First-principles data

LDA run on LiBGeO4 in I-4, (100) surface, 4.6 Å film finished: valence band maximum below the vacuum level = 7.25 eV